Crystal	System	Theory	Remark	Result
complex of one oxygen vacancy and 2 fluorine atoms near the interface of orthorhombic-phase HfO2(100) on amorphous SiO2	0.7 Å into the orthorhombic HfO2 from interface 1	HSE	one site in one model; this method missed its lab check	isotropic 177Hf hyperfine parameter at the most spin-polarized atom in charge state -1 34.9 MHz
O vacancy near the amorphous La2O3/amorphous HfO2 interface	3.2 Å into the amorphous HfO2 from interface 1, at a site bonded to 4 Hf	HSE	one site in one model; this method missed its lab check	isotropic 177Hf hyperfine parameter at the most spin-polarized atom in charge state +1 135.8 MHz